Computed values

crystal  symmetry  case  theory  remark  result
monoclinic ZrO2  P21/c  -2% biaxial strain in the (001) plane  PBE  doubtful  harmonic average of the effective mass of holes over crystal directions 3.073 mₑ
ordered Al<sub>0.5</sub>Ga<sub>0.5</sub>N  Pmma  -  rev-vdW-DF2  -  ρ<sub>calc</sub> 3.361 g/cm³; average distance from each atom to its closest neighbor 1.816 Å; lattice parameter a 7.088 Å; b lattice parameter 3.153 Å; lattice parameter c 5.514 Å; Ga-site bond length averaged over the 3 nearest neighbours 1.852 Å
ZrWN<sub>2</sub>  P-6  -  PBE  -  mean atomic volume 12 Å3/atom
Pb<sub>3</sub>HfTi<sub>2</sub>O<sub>9</sub>  P4/mmm  -  PBE0  -  computed minimum vertical band gap 3.639 eV
Sr<sub>3</sub>Hf<sub>2</sub>SnO<sub>9</sub>  P-3m1  -  MACE-MPA-0 (machine-learned potential)  -  formation energy per atom -3.1 eV atom⁻¹
HfWCo  Fmmm  -  PBE  -  computed band-gap energy 0.0 eV
Ga<sub>2</sub>AlAs<sub>2</sub>Sb  P3m1  -  SevenNet-0 (machine-learned potential)  -  bulk modulus K 53 GPa
Mo3Ag  P2/m  -  LDA  -  density of states N(E) averaged over approximately E<sub>F</sub> ± 0.2 eV 0.727 states/eV per atom
Hg6PAs3  R-3m  -  SevenNet-0 (machine-learned potential)  doubtful: it relaxed to a cell whose proportions differ from the given one's by over 8%  formation energy per atom 0.3 eV atom⁻¹
HfZrSnS<sub>6</sub>  -  nanosheet, ε<sub>biax</sub> = +1.2% in plane  PBE  -  ionisation energy 6.7 eV
yttrium indate  R32  -  PBE  doubtful: it includes the strain energy of another functional's geometry  formation energy per atom -2.5 eV atom⁻¹
LuO<sub>2</sub>  P4/nmm  -  r2SCAN  -  ρ<sub>calc</sub> 10.71 g/cm³; average distance from each atom to its closest neighbor 2.276 Å; lattice parameter a 3.195 Å; lattice parameter c 6.291 Å; average distance from the O site to the atoms in its nearest-neighbour shell 2.309 Å